Calculated properties

crystal & case & functional & remark & lattice thermal conductivity perpendicular to the c axis at 300 K [W m-1 K-1] & lattice contribution to the thermal conductivity in the c direction at 300 K [W m-1 K-1] \\
\hline
4H-silicon carbide & Al incorporated on the C sublattice, 4H polytype, hexagonal (h) C site, charge -1, no free-carrier scattering, 1e20 defects/cm³ & r2SCAN + T-matrix and Boltzmann transport & this method missed its lab check on dopants that give free carriers; the defect's scattering is probably a little low & 214 & 195 \\